DFT results

| Compound | Symmetry | Case | Functional | Remark | Result |
|---|---|---|---|---|---|
| Ca5Bi3O12 | P-62m | neutral O vacancy (3-fold site), 40-atom cell | DFT (r2SCAN) | - | mean outward displacement of first-shell atoms from the defect site -0.078 angstrom; displacement d_max of the most displaced host atom 0.218 angstrom |
| Ga3 In4 Sb7 | Imm2 | V_Ga^{0} (site 3 of 3), calculated in a cell of 28 atoms | DFT (r2SCAN) | - | mean outward displacement of first-shell atoms from the defect site -0.223 angstrom; displacement d_max of the most displaced host atom 0.285 angstrom |
| Al1 C2 Mo1 Ti2 | P63mc | Al_Ti^{0} (3-fold site), calculated in a cell of 48 atoms | DFT (r2SCAN) | - | mean outward displacement of first-shell atoms from the defect site 0.018 angstrom; displacement d_max of the most displaced host atom 0.034 angstrom |
| C2 N2 Nb3 Ti1 | R3m | V_Ti^{0}, calculated in a cell of 32 atoms | DFT (r2SCAN) | - | mean outward displacement of first-shell atoms from the defect site 0.085 angstrom; displacement d_max of the most displaced host atom 0.123 angstrom |
| Nb10Ga3Sn3 | P1 | neutral Ga vacancy (next to 2 Ga and 8 Nb), 32-atom cell | DFT (r2SCAN) | - | mean outward displacement of first-shell atoms from the defect site -0.072 angstrom; displacement d_max of the most displaced host atom 0.119 angstrom |
| Mg1 Pd1 Pt1 Ti1 | F-43m | V_Pt^{0}, calculated in a cell of 32 atoms | DFT (r2SCAN) | - | mean outward displacement of first-shell atoms from the defect site -0.039 angstrom; displacement d_max of the most displaced host atom 0.123 angstrom |
| ordered Hf0.25Zr0.5Ti0.25S2 | Cm | V_S^{0} (site 6 of 8), calculated in a cell of 24 atoms | r²SCAN+D3(BJ) | - | mean outward displacement of first-shell atoms from the defect site 0.046 angstrom; displacement d_max of the most displaced host atom 0.114 angstrom |
| Ga2AlAs2Sb | Pm | neutral Ga vacancy (site 4 of 4), 24-atom cell | DFT (r2SCAN) | - | mean outward displacement of first-shell atoms from the defect site -0.195 angstrom; displacement d_max of the most displaced host atom 0.364 angstrom |
| ordered Hg0.375Zn0.625S | Pm | V_S^{0} (site 2 of 8), calculated in a cell of 32 atoms | DFT (r2SCAN) | - | mean outward displacement of first-shell atoms from the defect site -0.321 angstrom; displacement d_max of the most displaced host atom 0.682 angstrom |
| Cu2Bi5O12 | C2/m | neutral Bi vacancy (site 2 of 3), 38-atom cell | DFT (r2SCAN) | - | mean outward displacement of first-shell atoms from the defect site 0.220 angstrom; displacement d_max of the most displaced host atom 0.784 angstrom |
| Ga2 Ni4 Sc1 Ti1 | P-6m2 | V_Sc^{0}, calculated in a cell of 32 atoms | DFT (r2SCAN) | - | mean outward displacement of first-shell atoms from the defect site -0.022 angstrom; displacement d_max of the most displaced host atom 0.060 angstrom |
| Ag2 In2 Se6 Si1 | Cc | V_Se^{0} (site 4 of 6), calculated in a cell of 44 atoms | hybrid DFT (HSE06) | doubtful: the result may have an error that comes from the set-up or the analysis | mean outward displacement of first-shell atoms from the defect site -0.261 angstrom |
| B4 Nb1 Ti2 | Immm | V_Ti^{0}, calculated in a cell of 35 atoms | DFT (r2SCAN) | - | mean outward displacement of first-shell atoms from the defect site 0.009 angstrom; displacement d_max of the most displaced host atom 0.085 angstrom |
| Y6Ga2Al | P-62m | neutral Y vacancy (11-fold site), 27-atom cell | DFT (r2SCAN) | - | mean outward displacement of first-shell atoms from the defect site 0.007 angstrom; displacement d_max of the most displaced host atom 0.535 angstrom |
| C1 Ni1 Pt1 Y2 | P4/mmm | V_C^{0}, calculated in a cell of 30 atoms | DFT (r2SCAN) | - | mean outward displacement of first-shell atoms from the defect site -0.174 angstrom; displacement d_max of the most displaced host atom 0.174 angstrom |
| Al3 As5 In3 P1 | R3 | P_Al^{0} (site 2 of 3), calculated in a cell of 24 atoms | DFT (r2SCAN) | - | mean outward displacement of first-shell atoms from the defect site 0.055 angstrom; displacement d_max of the most displaced host atom 0.111 angstrom |
| Pd2 Sr1 Zr1 | P4/mmm | V_Pd^{0}, calculated in a cell of 32 atoms | DFT (r2SCAN) | - | mean outward displacement of first-shell atoms from the defect site -0.040 angstrom; displacement d_max of the most displaced host atom 0.166 angstrom |
| Ca1 H1 P1 Zn1 | P63mc | V_H^{0}, calculated in a cell of 32 atoms | DFT (r2SCAN) | - | mean outward displacement of first-shell atoms from the defect site -0.059 angstrom; displacement d_max of the most displaced host atom 0.059 angstrom |
| ordered Mg0.375Zn0.625S0.875Se0.125 | P3m1 | V_Zn^{0} (site 1 of 5), calculated in a cell of 48 atoms | DFT (r2SCAN) | - | mean outward displacement of first-shell atoms from the defect site 0.043 angstrom; displacement d_max of the most displaced host atom 0.089 angstrom |
| Fe9 Nb1 Ta2 | R-3m | V_Fe^{0} (site 2 of 3), calculated in a cell of 36 atoms | DFT (r2SCAN) | - | mean outward displacement of first-shell atoms from the defect site -0.104 angstrom; displacement d_max of the most displaced host atom 0.133 angstrom |
| C3 Nb1 Ta3 W2 | P3m1 | V_W^{0} (site 1 of 2), calculated in a cell of 36 atoms | DFT (r2SCAN) | - | mean outward displacement of first-shell atoms from the defect site -0.031 angstrom; displacement d_max of the most displaced host atom 0.084 angstrom |
| Hg5 Se1 Te5 Zn1 | P1 | Zn_Hg^{0} (site 3 of 5), calculated in a cell of 36 atoms | DFT (r2SCAN) | - | mean outward displacement of first-shell atoms from the defect site -0.168 angstrom; displacement d_max of the most displaced host atom 0.180 angstrom |
| ordered TiTa2.5Nb0.5 | I4/mmm | Nb_Ti^{0}, calculated in a cell of 32 atoms | DFT (r2SCAN) | - | mean outward displacement of first-shell atoms from the defect site -0.017 angstrom; displacement d_max of the most displaced host atom 0.041 angstrom |
| Zr4InC2S | P-6m2 | neutral S-on-C antisite, 32-atom cell | DFT (r2SCAN) | - | mean outward displacement of first-shell atoms from the defect site 0.142 angstrom; displacement d_max of the most displaced host atom 0.153 angstrom |
| Ca3 Ge4 Pt2 Rh2 | Immm | Rh_Ge^{0} (3-fold site), calculated in a cell of 33 atoms | DFT (r2SCAN) | - | mean outward displacement of first-shell atoms from the defect site 0.040 angstrom; displacement d_max of the most displaced host atom 0.100 angstrom |
| VPd14Ga | P4/mmm | neutral V-on-Pd antisite (site 5 of 5), 32-atom cell | DFT (r2SCAN) | - | mean outward displacement of first-shell atoms from the defect site -0.058 angstrom; displacement d_max of the most displaced host atom 0.344 angstrom |
| Pt7 Sc1 | Fm-3m | V_Pt^{0} (next to 12 Pt), calculated in a cell of 32 atoms | DFT (r2SCAN) | - | mean outward displacement of first-shell atoms from the defect site -0.053 angstrom; displacement d_max of the most displaced host atom 0.053 angstrom |
| ordered In0.2Ga0.4Al0.4N | I4mm | Al_Ga^{0} (6-fold site), calculated in a cell of 50 atoms | DFT (r2SCAN) | - | mean outward displacement of first-shell atoms from the defect site -0.042 angstrom; displacement d_max of the most displaced host atom 0.146 angstrom |
| Ni4 Rh1 Ta1 | F-43m | V_Ni^{0}, calculated in a cell of 24 atoms | DFT (r2SCAN) | - | mean outward displacement of first-shell atoms from the defect site -0.092 angstrom; displacement d_max of the most displaced host atom 0.107 angstrom |
| Hf1 N4 Ti2 V1 | P4mm | neutral vanadium antisite on the hafnium site, calculated in a cell of 32 atoms | DFT (r2SCAN) | - | mean outward displacement of first-shell atoms from the defect site -0.025 angstrom; displacement d_max of the most displaced host atom 0.099 angstrom |
| ZrWMo2S8 | P-6m2 | neutral S vacancy (site 2 of 4), 36-atom cell | r²SCAN+rVV10 | - | mean outward displacement of first-shell atoms from the defect site -0.011 angstrom; displacement d_max of the most displaced host atom 0.066 angstrom |
| YScRhPt | P4mm | neutral Pt-on-Rh antisite, 32-atom cell | DFT (r2SCAN) | - | mean outward displacement of first-shell atoms from the defect site 0.015 angstrom; displacement d_max of the most displaced host atom 0.037 angstrom |